AuIn (P4/mmm) / DFT (PBEsol) / unit cell dimension a: 3.715 Å / cell parameter along the c axis: 2.898 Å / mass per unit volume: 12.95 g/cm³ / average nearest-neighbor distance: 2.898 Å / shortest distance between gold and a neighbouring atom: 2.898 Å
TaNb3As2P2 (Cm) / DFT (r2SCAN) / unit cell dimension a: 12.10 Å / b-axis length: 3.377 Å / cell parameter along the c axis: 6.819 Å / mass per unit volume: 8.345 g/cm³ / average nearest-neighbor distance: 2.557 Å / ∠(a, c) of the conventional cell: 106.4 degrees
WMo3Te8 (P-6m2), +2% axial strain in the [1-100] direction / rVV10 / unit cell dimension a: 3.648 Å / cell parameter along the c axis: 28.34 Å / mass per unit volume: 7.681 g/cm³ / average nearest-neighbor distance: 2.766 Å / minimum first-shell distance around Te: 2.765 Å / maximum first-shell bond length around tellurium: 2.784 Å
Al6NP3Sb2 (P3m1) / DFT (r2SCAN) / unit cell dimension a: 3.912 Å / cell parameter along the c axis: 19.40 Å / mass per unit volume: 3.309 g/cm³ / average nearest-neighbor distance: 2.320 Å